Computed values

Ca4Pd3Zn (I4/mcm) by r2SCAN => resistivity times mean free path along worst axis 27.8 ×10⁻¹⁶ Ω m²
CaZn4Si3 (P4/mmm) by r2SCAN => resistivity times mean free path along worst axis 36.7 ×10⁻¹⁶ Ω m²
ordered Mg0.5Zn1.5Ni (P6/mmm, No. 191) by r2SCAN => resistivity times mean free path along worst axis 14.6 ×10⁻¹⁶ Ω m²
Pd7AuSe2 (I4/mmm, No. 139) by r2SCAN => resistivity times mean free path along worst axis 14.0 ×10⁻¹⁶ Ω m²
Sc6SnAs2Te3 (C2/m, No. 12) by r2SCAN => resistivity times mean free path along worst axis 37.5 ×10⁻¹⁶ Ω m²
ordered Hf0.75Ti0.25 (Imm2, No. 44) by r2SCAN => resistivity times mean free path along worst axis 14.5 ×10⁻¹⁶ Ω m²
TbV4Fe8 (I4/mmm, No. 139) by r2SCAN => resistivity times mean free path along worst axis 25.2 ×10⁻¹⁶ Ω m², spin polarisation of current 58 %
Mg5ZrPd6 (Immm, No. 71) by r2SCAN => resistivity times mean free path along worst axis 15.8 ×10⁻¹⁶ Ω m²
Ti3PdIn4 (P4/mmm) by r2SCAN => resistivity times mean free path along worst axis 26.4 ×10⁻¹⁶ Ω m²
Ca3Zn3Al (C2/m, No. 12) by r2SCAN => resistivity times mean free path along worst axis 32.4 ×10⁻¹⁶ Ω m²
HoPtGa (Pnma) by r2SCAN => resistivity times mean free path along worst axis 22.9 ×10⁻¹⁶ Ω m²
Zr6CrRu5 (Immm) by r2SCAN => resistivity times mean free path along worst axis 23.0 ×10⁻¹⁶ Ω m², spin polarisation of current 25 %
Zr2NbB6 (P6/mmm) by r2SCAN => resistivity times mean free path along worst axis 14.4 ×10⁻¹⁶ Ω m²
Mg2AgZn (P4/mmm, No. 123) by r2SCAN => resistivity times mean free path along worst axis 10.6 ×10⁻¹⁶ Ω m²
Sc2CoP (Amm2, No. 38) by r2SCAN => resistivity times mean free path along worst axis 56.0 ×10⁻¹⁶ Ω m²
Ba2Au3InAl4 (P-4m2, No. 115) by r2SCAN => resistivity times mean free path along worst axis 43.6 ×10⁻¹⁶ Ω m²